compound  case  method  remark  mean static relative permittivity  εa(0)  static dielectric constant along b  total (ionic + electronic) dielectric constant in the c direction
anatase TiO2 with 4 Ga for Ti and 4 Sb for Ti in 8 formula units  lowest arrangement found, stress-free, space group P2/c, the ideal anatase cell's axes a ≤ b, single domain at 0 K and fixed strain  DFT (LDA)  the same calculation in r2SCAN+rVV10 missed its lab check  10.4  11.3  11.3  8.69